DFT results

r²SCAN+rVV10 predicts that the reaction SiH3(NSi2H6) → SiH3* + NSi2H6* (dissociative adsorption) on bare monoclinic HfO2(-111) (1.31 nm² cell) has a saddle-point distance R(Si···O) of the bond formed in the reaction of 1.78 Å, a saddle-point distance R(N···Hf) of the bond formed in the reaction of 2.25 Å and a TS bond length of the scissile Si-N bond of 1.98 Å.

rev-vdW-DF2 with HSE06 band edges gives the Au_i defect in rutile magnesium fluoride (space group P42/mnm, #136) (using elemental reference phases for the atomic chemical potentials) (remark: a lower state may be missing; not checked against measurements) a defect formation energy with E_F halfway between the VBM and CBM of 6.22 eV and a ground-state defect charge for E_F − E_V = E_g/2 of 1 e.

HSE06 (partly with r²SCAN force constants) + T-matrix and Boltzmann transport predicts that the Zr_In defect in rhombohedral indium gallium zinc oxide (space group R3m, #160) (modeled as ordered, q = +1 defects at 1E20/cm³, no phonon scattering by electrons or holes) (remark: the same calculation in r2SCAN missed its lab check on dopants that give free carriers; the defect's scattering is probably a little low; the change in the bonds probably reaches beyond the atoms calculated; the real, disordered material conducts heat much less well) has an average inverse relaxation time for phonon-defect scattering at 0.5 THz (force-constant change ΔK only) of 0.0087 ns⁻¹, an average inverse relaxation time for phonon-defect scattering at 1 THz (force-constant change ΔK only) of 0.18 ns⁻¹ and an average inverse relaxation time for phonon-defect scattering at 2 THz (force-constant change ΔK only) of 2.7 ns⁻¹.

r²SCAN+rVV10 on r²SCAN geometries predicts that a single Mo interstitial in densified amorphous SiO2 (E_F at midgap) (remark: not checked against measurements; the glass is a bond-switching model) has a minimum-energy charge state q of 1 e.

r2SCAN gives Cu_i at the ⟨c⟩ screw threading dislocation core in hexagonal zinc(II) oxide (space group P63mc, #186) (pure screw, b = [0001] along its own line, minimum-energy core found, single defect in a cell 10.4 Å long along the line) (remark: not checked against measurements) a +2/+1 charge-state transition energy at the dislocation core, referenced to the bulk valence band edge of 0.23 eV.

r²SCAN+rVV10 gives F adsorbed on clean Ru(0001), coverage 5.3 nm⁻² (lateral cell area of 0.76 nm²) (remark: this method missed its lab check on level shifts) a work function change relative to the unmodified surface of 0.75 eV.

LC-ωPBE-D3(BJ)/SMD//B3LYP-D4 predicts that the breaking of the Ti-O bond in a cluster model of TiO2, Ti(OH)3-OTi(OH)3, on reaction with H2SO4 in the aqueous phase (3 additional explicit water molecules, 1 M preassociated etchant, incoming ligand binds to the metal first) (remark: this method missed its lab check; includes the metal's uptake of water; the metal may hold too few waters; forms with a further bridge, which can be much lower, were left out) has a G(reactant complex) − G(separated reactants) at 25 °C of -46.9 kJ/mol, a Gibbs energy change at 25 °C from the separated reactants to the first intermediate (bond uncleaved, metal bearing a new group other than water) of -60.2 kJ/mol, a ΔG of TS2 vs. separated reactants (H transfer, 25 °C) of -30.7 kJ/mol, a Gibbs free energy of the second intermediate (bond intact, new non-water ligand on the metal) relative to the separated reactants at 25 °C of -48.9 kJ/mol, a ΔG(TS3, Ti–O cleavage) vs. separated reactants at 25 °C of -21.5 kJ/mol and a ΔG_PC relative to isolated reactants (T = 25 °C) of -30.6 kJ/mol.

HSE06 on r²SCAN+rVV10 geometries predicts that polar orthorhombic (Pca21) ZrO2 with Ba on 6.25% of the cation sites and Ta on 12.5% of the cation sites (stress-free, one SQS (Zr26Ta4Ba2O64), homogeneous switching, polar layers become spacers and spacers become polar) has a calculated E_g (at the transition state) of 4.85 eV.